With r²SCAN-L, we obtain for a 2D sheet of FeRhSe2 (P-4m2) (thickness of 2 layers) a near-Fermi-level density of states (DOS, window half-width ≈ 0.2 eV) of 0.443 states/eV per atom.
With rev-vdW-DF2, we obtain for HfZr2TiN4 (P3m1) a near-Fermi-level density of states (DOS, window half-width ≈ 0.2 eV) of 0.288 states/eV per atom.
Calculations on a (100) slab of Pd2ZnIn2 (P4/mbm) (3.4 Å thick layer) with PBEsol yield a near-Fermi-level density of states (DOS, window half-width ≈ 0.2 eV) of 0.571 states/eV per atom.
Calculations on a (010) slab of PtPd5 (C2/m) (12.4 Å thick layer) with PBEsol yield a near-Fermi-level density of states (DOS, window half-width ≈ 0.2 eV) of 2.177 states/eV per atom.